Computed values

crystal & symmetry & case & method & remark & result & experimental value \\
\hline
tetragonal RuCoSi4 & P4/mmm & - & PET-OMat-S (machine-learned potential) & - & lowest optical phonon at the zone centre (negative if imaginary) 144.7 cm⁻¹ & - \\
orthorhombic BaF2 & Pnma & - & DFT (PBE) & - & mean electron mass 0.46 m_e & - \\
orthorhombic GeSi3 & Pmm2 & under an applied pressure of 4 GPa & DFT-LDA & doubtful: the gap is so narrow that the bands may be inverted & hole mass (harmonic mean over directions) 0.190 m_e & - \\
rhombohedral HgZn4S3Se2 & R3m & - & Stillinger-Weber (force field) & - & shear modulus (Hill average) 27.93 GPa; Young's modulus (Hill average) 74.79 GPa; elastic constant C11 110.1 GPa; elastic constant C12 56.33 GPa; elastic constant C13 58.18 GPa; elastic constant C33 132.7 GPa & - \\
cubic Ba4Bi3 & I-43d & +1.5% biaxial strain parallel to (111) & DFT (PBEsol) & - & energy relative to the unstrained cell 2.217 meV/atom; mean in-plane stress, positive in tension 0.588 GPa & - \\
cubic Ta2C & Fd-3m & - & DFT (PBEsol) & doubtful: the average over energy may be far from the value at the Fermi level itself, and can even change the other way & density of states within about 0.4 eV of the Fermi level 0.672 states/eV per atom & - \\
rhombohedral NiFe & R-3m & [11-20] axis strained uniaxially by +1% & DFT (PBEsol) & - & lattice constant c 12.19 Å; density 8.824 g/cm³; mean distance to the nearest neighbour 2.466 Å; shortest distance from Fe to its first shell of neighbours 2.466 Å; longest distance from Fe to its first shell of neighbours 2.494 Å; mean transverse strain -0.322 % & unstrained NiFe (tetrataenite, P4/mmm): density = 8.275 g/cm³ (calculated from cell) \\
tetragonal Ag2MnSnS4 & I-42m & - & DFT (PBEsol) & - & energy of formation -0.30 eV/atom & - \\
BaSrHfZrO6 & Pmmm & - & DFT (PBEsol) & - & lattice constant a 4.142 Å; lattice constant b 5.860 Å; lattice constant c 5.862 Å; density 6.894 g/cm³; mean distance to the nearest neighbour 2.239 Å & - \\
tetragonal InCrCN & P4/mmm & at the lattice parameters of InTiCN & PW91 & - & net moment 0.61 μB/atom & - \\
orthorhombic InB2N3 & Fmm2 & - & rev-vdW-DF2 & - & density 4.027 g/cm³; mean distance to the nearest neighbour 1.534 Å; lattice constant a 2.725 Å; lattice constant b 6.985 Å; lattice constant c 15.47 Å; mean distance from the In site to its 3 nearest neighbours 2.012 Å & - \\
cubic diamond (C) & - & +3% biaxial strain parallel to (001) & CHGNet 0.3.0+D3(BJ) (machine-learned potential) & - & energy relative to the unstrained cell 19.66 meV/atom; mean in-plane stress, positive in tension 19.64 GPa & - \\
orthorhombic Pt3Cu & Pmmm & - & EAM (force field) & - & volume 13.9 Å³/atom & - \\
WC-type NbN & P-6m2 & +1.5% biaxial strain parallel to (11-20) & DFT (PBE) & without LO-TO splitting & top optical phonon 493 cm-1 & - \\
cubic Ge7C & P-43m & - & MACE-MPA-0 (machine-learned potential) & - & bulk modulus 78 GPa & - \\
rhombohedral Li4PtPdF12 & R-3m & - & SCAN & doubtful & hole mass (harmonic mean over directions) 8.236 m_e & - \\
HfZrN2 & P4/nmm & +2% biaxial strain in the (001) plane, other dimensions held & SevenNet-0 (machine-learned potential) & - & energy relative to the unstrained cell 17.62 meV/atom; mean in-plane stress, positive in tension 11.20 GPa & - \\
monoclinic KFeTe2 & C2/c & +3% biaxial (010) strain at constant perpendicular cell length & PBE+U & - & net moment 0.00 μB/atom & - \\
orthorhombic FeCoTe2 & Imm2 & - & DFT (PBEsol) & - & density of states within about 0.2 eV of the Fermi level 0.894 states/eV per atom; spin polarisation near the Fermi level -8.05 %; largest spin moment on one atom 1.616 μB & - \\
rhombohedral Ga2NP & R3m & uniaxial [0001] strain of -2.4%, laterally clamped & DFT (PBE) & - & density of states within about 0.2 eV of the Fermi level 0.059 states/eV per atom & - \\
α-LiAlO2 & R-3m & - & WC & - & lowest optical phonon at the zone centre (negative if imaginary) 268.9 cm⁻¹ & - \\
orthorhombic Nb2WVO8 & Cmm2 & - & SevenNet-l3i5 (machine-learned potential) & - & bulk modulus 176 GPa & - \\
tetragonal Cu2CdSnO4 & P4mm & - & r2SCAN+rVV10 & doubtful & largest spin moment on one atom 0.208 μB & - \\
trigonal Ba3O2Se & P-3m1 & - & GW (G₀W₀@PBE) & - & calculated band gap 2.72 eV & - \\
Ru2CoNiSi8 & Cm & +1% uniaxial strain along [010] & DFT (PBE) & - & density of states within about 0.4 eV of the Fermi level 0.311 states/eV per atom & - \\
monoclinic CdZn2O3 & Cm & strained +1.5% in shear between [100] and [010] & DFT (r2SCAN) & - & energy relative to the unstrained cell 0.236 meV/atom; shear stress 0.407 GPa & - \\
trigonal HfZr2N3 & P-3m1 & - & PET-OMAD-S (machine-learned potential) & - & elastic constant C44 187.1 GPa; Poisson's ratio (Hill average) 0.263; longitudinal speed of sound in a polycrystal 6.769 km/s; transverse speed of sound in a polycrystal 3.842 km/s; elastic Debye temperature 561.0 K & - \\
trigonal In2Cu & P-3m1 & - & DFT (PBE) & - & energy of formation 0.10 eV/atom & - \\
Sb2Te3 & - & 2D sheet, +1% in-plane uniaxial strain perpendicular to the shortest lattice vector & DFT (PBE) & - & ionization energy 4.70 eV & - \\
orthorhombic TiZr2Ta5Si4 & Cmm2 & [010] axis strained uniaxially by -3% & DFT-LDA & - & calculated band gap 0.00 eV & - \\
monoclinic VWSi4 & C2/m & uniaxial [010] strain of +3%, laterally clamped & DFT (r2SCAN) & - & mean distance to the nearest neighbour 2.575 Å; shortest distance from W to its first shell of neighbours 2.619 Å; longest distance from W to its first shell of neighbours 2.637 Å & - \\
Hg2SSe & R-3m & - & DFT (PBEsol) & - & volume 21.6 Å³/atom & - \\